{"compound": "MgCu2SiTe2S2", "space_group": "C2, #5", "method": "the study of doping limits (r2SCAN, against HSE06's band edges)", "n-type doping limit below the conduction-band bottom [eV]": 1.41, "p-type doping limit above the valence-band top [eV]": -0.13, "higher doping limit [eV]": 1.41}